Calculated properties

| Compound | Space group | Case | Functional | Remark | Resonant phonon-scattering frequency [THz] |
|---|---|---|---|---|---|
| 4H-CSi | - | Mg substitutional on C, polytype 4H, site C(k), defect charge +4, Mg off-site after relaxation, similar to interstitial + adjacent vacancy | HSE06 (partly with r2SCAN force constants) + T-matrix | not checked against measurements; the defect's scattering is probably a little low; a weak resonance can come from the cell's size; from a small supercell, whose images affect the defect strongly; rough, as an atom is too loosely held to be harmonic | 1.0 |
| alpha-Al2O3 | R-3c, No. 167 | Ce substitutional on Al, charge state +1 | PBEsol (partly with r2SCAN force constants) + T-matrix | not checked against measurements; the defect's scattering is probably a little low; a weak resonance can come from the cell's size | 2.8 |
| cubic diamond (C) | - | interstitial N atom, charge state -1 | HSE06 (partly with r2SCAN force constants) + T-matrix | not checked against measurements; from a small supercell, whose images affect the defect strongly | 9.9 |
| wurtzite OZn | P6_3mc, No. 186 | La substitutional on Zn, charge state +1 | r2SCAN + T-matrix | not checked against measurements; the defect's scattering is probably a little low; a weak resonance can come from the cell's size | 1.6 |
| zinc-blende GaAs | F-43m | Sb on Ga's site, neutral | r2SCAN + T-matrix | not checked against measurements; rough, as its electronic state depends on the k-points | 0.87 |
| β-N4Si3 | - | Y substitutional on Si, charge state -1 | HSE06 (partly with r2SCAN force constants) + T-matrix | not checked against measurements; the defect's scattering is probably a little low; a weak resonance can come from the cell's size; this method makes the pure crystal's conductivity far too high | 2.7 |
| MgO | Fm-3m, No. 225 | Ni substitutional on Mg, neutral defect with 2 unpaired electrons | PBEsol (partly with r2SCAN force constants) + T-matrix | not checked against measurements; leaves out scattering by the defect's spin or reorientation | 5.9 |
| zinc blende GaP | - | P vacancy, charge state +1 | PBEsol (partly with r2SCAN force constants) + T-matrix | not checked against measurements; the defect's scattering is probably a little low; a weak resonance can come from the cell's size; a lower structure may have been missed; this charge state may not be the stable one; rough, as an atom is too loosely held to be harmonic | 0.86 |
| wurtzite BeO | - | Zn substitutional on Be, charge state -2 | HSE06 (partly with r2SCAN force constants) + T-matrix | not checked against measurements; the defect's scattering is probably a little low; a weak resonance can come from the cell's size | 4.1 |
| zinc-blende InP | F-43m | Ru on In's site, charge +1 | r2SCAN + T-matrix | not checked against measurements; the defect's scattering is probably a little low; a weak resonance can come from the cell's size | 2.9 |
| GaInO4Zn | R3m, No. 160 | vanadium substitutional on Zn, ordered approximant, net defect charge +3 e | r2SCAN + T-matrix | not checked against measurements; the defect's scattering is probably a little low; a weak resonance can come from the cell's size; the real, disordered material conducts heat much less well | 2.0 |
| zinc-blende GeSi | F-43m | Sb on Si's site, ordered model, charge +1 | PBEsol (partly with r2SCAN force constants) + T-matrix | not checked against measurements; the real, disordered material conducts heat much less well | 2.0 |
| zinc blende BP | F-43m, No. 216 | F substitutional on P, +1 charge state, spin 1/2, F relaxed off-center | PBEsol (partly with r2SCAN force constants) + T-matrix | not checked against measurements; leaves out scattering by the defect's spin or reorientation; from a small supercell, whose images affect the defect strongly | 4.2 |
| zinc blende AlP | F-43m, No. 216 | H substitutional on P, neutral, H relaxed off-center, resembling a vacancy-interstitial pair | PBEsol (partly with r2SCAN force constants) + T-matrix | not checked against measurements | 2.1 |
| ZB AsIn | - | Sn substitutional on As, charge state -1 | HSE06 (partly with r2SCAN force constants) + T-matrix | not checked against measurements; the defect's scattering is probably a little low; a weak resonance can come from the cell's size | 1.4 |
| cubic BAs | F-43m | Sb on As's site, neutral | r2SCAN + T-matrix | not checked against measurements | 4.1 |
| wurtzite AlN | P63mc | Gd on Al's site, neutral | r2SCAN + T-matrix | not checked against measurements | 3.0 |
| zinc blende BN | - | F substitutional on N, charge state +1, 1 unpaired electron | r2SCAN + T-matrix | not checked against measurements; the defect's scattering is probably a little low; a weak resonance can come from the cell's size; leaves out scattering by the defect's spin or reorientation; rough, as an atom is too loosely held to be harmonic | 2.4 |
| rutile SnO2 | P42/mnm | Ta on Sn's site, charge +1 | PBEsol (partly with r2SCAN force constants) + T-matrix | not checked against measurements; the defect's scattering is probably a little low; a weak resonance can come from the cell's size | 2.2 |
| bixbyite In2O3 | Ia-3, No. 206 | Sr substitutional on In, S6 site of the In sublattice, net charge -1 | HSE06 (partly with r2SCAN force constants) + T-matrix | not checked against measurements; the defect's scattering is probably a little low; a weak resonance can come from the cell's size | 2.1 |
| zinc blende AlSb | - | Be substitutional on Al, charge state -1 | PBEsol (partly with r2SCAN force constants) + T-matrix | not checked against measurements; the defect's scattering is probably a little low; a weak resonance can come from the cell's size | 2.8 |
| Ge-I | - | substitutional Li impurity, charge state -1, 2 unpaired electrons | r2SCAN + T-matrix | not checked against measurements; leaves out scattering by the defect's spin or reorientation; rough, as its electronic state depends on the k-points; rough, as an atom is too loosely held to be harmonic | 1.4 |
| wurtzite InN | P6_3mc, No. 186 | P substitutional on N, neutral charge state | PBEsol (partly with r2SCAN force constants) + T-matrix | not checked against measurements; the host's gap nearly or wholly closes in this functional | 2.1 |
| diamond cubic Si | Fd-3m | Tl on Si's site, charge -1 | HSE06 (partly with r2SCAN force constants) + T-matrix | not checked against measurements | 1.8 |
| wurtzite GaN | - | As substitutional on N, neutral charge state | HSE06 (partly with r2SCAN force constants) + T-matrix | not checked against measurements | 3.4 |